When an In atom (bonded to 5 O; 3.80 Å from the defect) at an O vacancy (charge +2; the missing O was bonded to 1 In, 1 Ga and 2 Zn; nearest metals Ga at 2.0 Å, Zn at 2.1 Å, Zn at 2.2 Å, In at 2.4 Å and Ga at 3.5 Å) in amorphous InGaZnO4 is calculated with r²SCAN (remark: such values missed their lab check, which had only other elements; a learned potential made the glass), the ¹¹⁵In nuclear quadrupole coupling constant (C_Q) is -152 MHz and the ηQ is 0.69.